Simulation summary

Calculations on the In$_\text{Hf}$ defect in HfO$_{2}$ (space group No. 29) (charge -2, spin 1/2, about C1 symmetry, nucleus: O with 3 Hf at 2.10 to 2.17 Å and 1 In at 2.26 Å, 2.26 Å from the atom with the most spin) with r2SCAN on HSE06 geometries (remark: this charge is never the stable one; the electron may be partly the host's own) yield a nuclear quadrupole coupling constant of ¹⁷O of -0.93 MHz and a net spin within the atom's Voronoi cell of 0.052 electrons.